Al<sub>2</sub>Ti (space group Cmmm) (0.2 at.% excess Al, with the a axis shorter than b) was studied in PBEsol + transition-state theory with r²SCAN vibrations (remark: the same calculation in r2SCAN missed its lab check on diffusion in compounds; may not be converged with the cell's size; a lower path may exist), where its Arrhenius activation energy of the b-axis mass-transport diffusion coefficient of complete formula units (not a tracer coefficient) at 300 °C equals 3.04 eV, its log10 of the mass-transport (not tracer) diffusion coefficient of whole formula units in cm²/s at 100 °C along the b axis equals -44.6, its log10 of the mass-transport (not tracer) diffusion coefficient of whole formula units in cm²/s at 300 °C along the b axis equals -30.4 and its log10 of the mass-transport (not tracer) diffusion coefficient of whole formula units in cm²/s at 400 °C along the b axis equals -26.4.

Within RPBE + transition-state theory with r²SCAN vibrations, ScAl (space group Pm-3m) (stoichiometric crystal) (remark: the same calculation in r2SCAN missed its lab check on diffusion in compounds; a lower path may exist) is found to have an activation energy for net-transport (non-tracer) diffusion of whole formula units at 300 °C of 2.55 eV, a log10[D<sub>f</sub>.u. (cm² s⁻¹)] for net mass transport of complete formula units, not tracer diffusion, at 100 °C of -33.6, a log10[D<sub>f</sub>.u. (cm² s⁻¹)] for net mass transport of complete formula units, not tracer diffusion, at 300 °C of -21.7 and a log10[D<sub>f</sub>.u. (cm² s⁻¹)] for net mass transport of complete formula units, not tracer diffusion, at 400 °C of -18.3.

Al<sub>3</sub>Ru<sub>2</sub> (space group I4/mmm) (0.2 at.% excess Al) was studied in RPBE + transition-state theory with r²SCAN vibrations (remark: the same calculation in r2SCAN missed its lab check on diffusion in compounds; uses lower magnetic states in which it wasn't relaxed; a lower path may exist), where its E<sub>a</sub>(D<sub>f</sub>.u., ⊥ c, 300 °C) for net transport of whole formula units, non-tracer equals 3.28 eV, its base-10 logarithm of the in-plane (basal) formula-unit diffusion coefficient for net, non-tracer transport, in cm²/s, at 100 °C equals -45.7, its base-10 logarithm of the in-plane (basal) formula-unit diffusion coefficient for net, non-tracer transport, in cm²/s, at 300 °C equals -30.9 and its base-10 logarithm of the in-plane (basal) formula-unit diffusion coefficient for net, non-tracer transport, in cm²/s, at 400 °C equals -26.5.

Al<sub>3</sub>Os<sub>2</sub> (space group I4/mmm) (0.2 at.% excess Os) was studied in PBEsol + transition-state theory with r²SCAN vibrations (remark: the same calculation in r2SCAN missed its lab check on diffusion in compounds; uses lower magnetic states in which it wasn't relaxed; a lower path may exist), where its E<sub>a</sub>(D<sub>f</sub>.u., ⊥ c, 300 °C) for net transport of whole formula units, non-tracer equals 2.66 eV, its base-10 logarithm of the in-plane (basal) formula-unit diffusion coefficient for net, non-tracer transport, in cm²/s, at 100 °C equals -39.3, its base-10 logarithm of the in-plane (basal) formula-unit diffusion coefficient for net, non-tracer transport, in cm²/s, at 300 °C equals -26.7 and its base-10 logarithm of the in-plane (basal) formula-unit diffusion coefficient for net, non-tracer transport, in cm²/s, at 400 °C equals -23.2.

Al<sub>3</sub>Ta (tantalum trialuminide) (space group I4/mmm) (0.2 at.% excess Ta, D022 structure) was studied in RPBE + transition-state theory with r²SCAN vibrations (remark: the same calculation in r2SCAN missed its lab check on diffusion in compounds; a lower path may exist), where its activation energy for net-transport (non-tracer) diffusion of whole formula units along the c axis at 300 °C equals 2.49 eV, its base-10 logarithm of the formula-unit diffusion coefficient for net, non-tracer transport parallel to c, in cm²/s, at 100 °C equals -36.9, its base-10 logarithm of the formula-unit diffusion coefficient for net, non-tracer transport parallel to c, in cm²/s, at 300 °C equals -25.2 and its base-10 logarithm of the formula-unit diffusion coefficient for net, non-tracer transport parallel to c, in cm²/s, at 400 °C equals -21.9.

Ta<sub>2</sub>Si (ditantalum silicide) (space group I4/mcm) (0.2 at.% excess Ta) was studied in PBEsol + transition-state theory with r²SCAN vibrations (remark: the same calculation in r2SCAN missed its lab check on diffusion in compounds; a lower path may exist), where its activation energy for net-transport (non-tracer) diffusion of whole formula units along the c axis at 300 °C equals 2.32 eV, its base-10 logarithm of the formula-unit diffusion coefficient for net, non-tracer transport parallel to c, in cm²/s, at 100 °C equals -34.9, its base-10 logarithm of the formula-unit diffusion coefficient for net, non-tracer transport parallel to c, in cm²/s, at 300 °C equals -23.9 and its base-10 logarithm of the formula-unit diffusion coefficient for net, non-tracer transport parallel to c, in cm²/s, at 400 °C equals -20.9.

Within RPBE + transition-state theory with r²SCAN vibrations, Al<sub>4</sub>Ca (space group I4/mmm) (0.2 at.% excess Al) (remark: the same calculation in r2SCAN missed its lab check on diffusion in compounds; a lower path may exist) is found to have an activation energy for net-transport (non-tracer) diffusion of whole formula units along the c axis at 300 °C of 4.90 eV, a base-10 logarithm of the formula-unit diffusion coefficient for net, non-tracer transport parallel to c, in cm²/s, at 100 °C of -59.6, a base-10 logarithm of the formula-unit diffusion coefficient for net, non-tracer transport parallel to c, in cm²/s, at 300 °C of -36.5 and a base-10 logarithm of the formula-unit diffusion coefficient for net, non-tracer transport parallel to c, in cm²/s, at 400 °C of -30.1.

TiSi<sub>2</sub> (titanium disilicide) (space group Cmcm) (0.2 at.% excess Ti) was studied in r²SCAN + transition-state theory with r²SCAN vibrations (remark: this method missed its lab check on diffusion in compounds; leaves out a mechanism that could be faster; a lower path may exist), where its diffusion activation energy Q in the a direction at 300 °C for net transport of entire formula units (not tracer diffusion) equals 5.04 eV, its common logarithm of the a-axis net-transport diffusivity (not the tracer value) of whole formula units in cm²/s at 100 °C equals -64.8, its common logarithm of the a-axis net-transport diffusivity (not the tracer value) of whole formula units in cm²/s at 300 °C equals -41.1, its common logarithm of the a-axis net-transport diffusivity (not the tracer value) of whole formula units in cm²/s at 400 °C equals -34.6, its D<sub>0</sub> for net transport of whole formula units (not tracer), ∥ a equals 1000 cm²/s and its activation volume for net-transport (non-tracer) diffusion of whole formula units along the a axis equals 1.99 atomic volumes.

TiSi (titanium monosilicide) (space group Pnma) (0.2 at.% excess Si) was studied in r²SCAN + transition-state theory with r²SCAN vibrations (remark: this method missed its lab check on diffusion in compounds; leaves out a mechanism that could be faster; a lower path may exist), where its diffusion activation energy Q in the a direction at 300 °C for net transport of entire formula units (not tracer diffusion) equals 3.51 eV, its common logarithm of the a-axis net-transport diffusivity (not the tracer value) of whole formula units in cm²/s at 100 °C equals -51.0, its common logarithm of the a-axis net-transport diffusivity (not the tracer value) of whole formula units in cm²/s at 300 °C equals -34.5, its common logarithm of the a-axis net-transport diffusivity (not the tracer value) of whole formula units in cm²/s at 400 °C equals -29.9, its D<sub>0</sub> for net transport of whole formula units (not tracer), ∥ a equals 0.0002 cm²/s and its activation volume for net-transport (non-tracer) diffusion of whole formula units along the a axis equals 1.37 atomic volumes.

Al<sub>3</sub>Sc (scandium trialuminide) (space group Pm-3m) (0.2 at.% excess Sc) was studied in r²SCAN + transition-state theory with r²SCAN vibrations (remark: this method missed its lab check on diffusion in compounds; a lower path may exist), where its activation energy for net-transport (non-tracer) diffusion of whole formula units at 300 °C equals 1.93 eV, its log10[D<sub>f</sub>.u. (cm² s⁻¹)] for net mass transport of complete formula units, not tracer diffusion, at 100 °C equals -29.9, its log10[D<sub>f</sub>.u. (cm² s⁻¹)] for net mass transport of complete formula units, not tracer diffusion, at 300 °C equals -20.8, its log10[D<sub>f</sub>.u. (cm² s⁻¹)] for net mass transport of complete formula units, not tracer diffusion, at 400 °C equals -18.2, its pre-exponential factor of the net-transport (non-tracer) diffusion coefficient of whole formula units equals 0.0002 cm²/s and its activation volume for net-transport (non-tracer) diffusion of whole formula units equals 0.95 atomic volumes.

Ti5Si3 (space group P63/mcm) (0.2 at.% excess Si) was studied in PBEsol + transition-state theory with r²SCAN vibrations (remark: the same calculation in r2SCAN missed its lab check on diffusion in compounds; a lower path may exist), where its E<sub>a</sub>(D<sub>f</sub>.u., ⊥ c, 300 °C) for net transport of whole formula units, non-tracer equals 5.03 eV, its base-10 logarithm of the in-plane (basal) formula-unit diffusion coefficient for net, non-tracer transport, in cm²/s, at 100 °C equals -68.8, its base-10 logarithm of the in-plane (basal) formula-unit diffusion coefficient for net, non-tracer transport, in cm²/s, at 300 °C equals -45.1 and its base-10 logarithm of the in-plane (basal) formula-unit diffusion coefficient for net, non-tracer transport, in cm²/s, at 400 °C equals -38.5.

Ni<sub>2</sub>Si (dinickel silicide) (space group Pnma) (0.2 at.% excess Si) was studied in PBEsol + transition-state theory with r²SCAN vibrations (remark: the same calculation in r2SCAN missed its lab check on diffusion in compounds; a lower path may exist), where its Arrhenius activation energy of the b-axis mass-transport diffusion coefficient of complete formula units (not a tracer coefficient) at 300 °C equals 1.26 eV, its log10 of the mass-transport (not tracer) diffusion coefficient of whole formula units in cm²/s at 100 °C along the b axis equals -22.5, its log10 of the mass-transport (not tracer) diffusion coefficient of whole formula units in cm²/s at 300 °C along the b axis equals -16.3 and its log10 of the mass-transport (not tracer) diffusion coefficient of whole formula units in cm²/s at 400 °C along the b axis equals -14.6.